Computed values

With optB88-vdW//rev-vdW-DF2, we obtain for the reaction TaCp(NH)(CO)* → TaCp(CO)* + NH* on N-terminated ε-TaN(10-11) (remark: this method puts whole depositions too far uphill) a surface reaction energy ΔE, each adsorbate in its own cell of -0.60 eV.
With r2SCAN+rVV10//rev-vdW-DF2, we obtain for the reaction Al(C2H5)(Cp)* → Al(Cp)* + C2H5* on Al/Ni-terminated NiAl(110) (remark: this method puts whole depositions too far uphill) a surface reaction energy ΔE, each adsorbate in its own cell of -0.14 eV.
Calculations on H atom transfer from adsorbed AlH(CH₃) to the Al-terminated Al₃Ta(110) surface, leaving Al(CH₃)* with r2SCAN+rVV10//rev-vdW-DF2 (remark: this method puts whole depositions too far uphill) yield a surface reaction energy ΔE, each adsorbate in its own cell of 0.72 eV.
With r2SCAN+rVV10//rev-vdW-DF2, we obtain for acac transfer from adsorbed Al(acac)(CH₃)₂ to the Al/Rh-terminated RhAl(110) surface to leave adsorbed Al(CH₃)₂ (acac: acetylacetonate) (remark: this method puts whole depositions too far uphill) a surface reaction energy ΔE, each adsorbate in its own cell of 0.78 eV.
Calculations on the reaction O-H* + HfCp(OMe)3 → O-Hf(C5H5)(OMe)2* + MeOH (HfCp(OMe)3 = (cyclopentadienyl)trimethoxohafnium) on amorphous HfO₂ with 6.7 OH/nm² (1.19 nm² supercell) with HSE06-D3(BJ)//r2SCAN+rVV10 (remark: not checked against measurements; includes a surface proton's move; one patch of a glass that a learned potential made) yield an energy of the adsorbed products relative to the separated reactants of -1.96 eV, an E(separated products) − E(separated reactants) of -1.52 eV and a gaseous product desorption energy of 0.44 eV.
With r2SCAN+rVV10//rev-vdW-DF2, we obtain for the reaction Ru(C6H6)* → Ru(cyclo[CCHCHCHCHCH])* + H* on Ru/Si-terminated CsCl-type RuSi(110) (remark: this method puts whole depositions too far uphill) a surface reaction energy ΔE, each adsorbate in its own cell of 1.43 eV.
With RPBE//r2SCAN+rVV10, we obtain for the etch step (*Ge)2GeCl2 → the surface without it + GeCl2(g) (GeCl2 leaving; once the site has reacted with 1 Cl2) on Si₀.₅Ge₀.₅(100)-(2×1) surface, each dimer atom capped by one Cl (at a site where one Ge atom starts bonded to Cl at 2.14, Cl at 2.25, Ge at 2.43, Ge at 2.53 Å, 1.22 nm² cell) (remark: r2SCAN+rVV10 missed its lab check on desorption; includes the strain of a crowded layer; one random arrangement of the alloy) a ΔE to the separated products of -1.30 eV and an energy change on desorption of the gaseous product of -0.18 eV.
Calculations on the reaction Ta(NMe2)5 → Ta(NMe2)4* + NMe2* (Ta(NMe2)5 = pentakis(dimethylamido)tantalum) at a full inhibitor layer of butanethiol (bound by BuSH → C4H9* + S* + ½ H2; 2.7 per nm²), less one molecule per cell, on bare W(110) (1.48 nm² cell) with rev-vdW-DF2//r2SCAN+rVV10 (remark: not checked against measurements; a product has no bond to the surface, and might desorb; the inhibitors move aside, over an unknown barrier) yield an energy of the adsorbed products relative to the separated reactants of -0.61 eV.
With optB88-vdW//r2SCAN+rVV10, we obtain for the reaction MoCl5 → MoCl5* (between the inhibitors) at a full inhibitor layer of 1-hexyne (bound by BuCCH → C6H9* + ½ H2; 5.9 per nm²), less one molecule per cell, on bare Mo(110) (1.54 nm² cell) (remark: not checked against measurements) an energy of the adsorbed products relative to the separated reactants of -1.58 eV.
With r2SCAN+rVV10//rev-vdW-DF2, we obtain for the reaction Mo((CH3)3CN)* → Mo(CH3C(CH2)(CH3)N)* + H* on Si-terminated hexagonal MoSi2(10-11) (remark: this method puts whole depositions too far uphill) a surface reaction energy ΔE, each adsorbate in its own cell of -0.02 eV.
Calculations on the reaction O-AlMe(OiPr)* → O-AlMe(OH)* + MeCH=CH2 (alkene elimination; following O-H* + AlMe2(OiPr) → O-AlMe(OiPr)* + CH4; the grafted Al is bonded to one O and one OH of the surface) on SiO₂(101) surface (α-cristobalite) bearing 4.9 OH/nm² as single silanols (1.63 nm² surface cell) with rev-vdW-DF2//r2SCAN+rVV10 (remark: not checked against measurements) yield a reaction energy including product desorption of 1.42 eV, a reaction energy to separated products at the most favorable site found of 0.84 eV, an energy of reaction to the adsorbed products (desorption not included) of 0.91 eV and a ΔE_des of the gaseous product of 0.50 eV.
Calculations on the reaction O-H* + SiMe2(C2H4CF3)(NMe2) → O-SiMe2(C2H4CF3)* + HNMe2 (SiMe2(C2H4CF3)(NMe2) = (dimethylamino)dimethyl(3,3,3-trifluoropropyl)silane) on amorphous Al₂O₃ with 7.2 OH/nm² (1.11 nm² supercell) with optB88-vdW//r2SCAN+rVV10 (remark: not checked against measurements; one patch of a glass that a learned potential made; the slab has a lower form) yield an E(separated products) − E(separated reactants) of -1.33 eV.